Ga2Al4P3Sb3 in P-4m2
functional: N12-SX
calculated band gap: 1.24 eV

uranium diarsenide in Pnma, no. 62
functional: PBEsol+SOC
calculated band gap: 0.00 eV
lab value: UAs2 (P4/nmm): band gap = 0 eV (a metal, no gap)

titanium monosulfide in P-6m2, no. 187
functional: GW (G0W0 from PBE)
calculated band gap: 0.00 eV

ZrTaNi2Ge4 in P4mm, no. 99
functional: mBEEF
calculated band gap: 0.00 eV

C14H4Te12 in P-1, no. 2, constrained to the C14H4Se12 lattice
functional: HSE06+D3(BJ)
calculated band gap: 0.00 eV

YMnSb2 in P4/nmm
functional: HSE06
calculated band gap: 0.00 eV

TaNbB3 in Amm2
functional: r2SCAN
calculated band gap: 0.00 eV

PdPt2NiGe2 in P3m1, no. 156, at 1.5 GPa
functional: HSE06
calculated band gap: 0.00 eV

Al4BAs4Sb in R3m, no. 160, constrained to the Ga4BAs4Sb lattice
functional: HSE06
calculated band gap: 0.00 eV

Cu2GeSSe2 in Cmc21, no. 36
functional: HSE06
calculated band gap: 1.16 eV

Al4Te3O3 in Cm
functional: DSH
calculated band gap: 2.64 eV

K2NiF4-type Ca2SiO4 in I4/mmm, at 8 GPa
functional: LDA
calculated band gap: 4.17 eV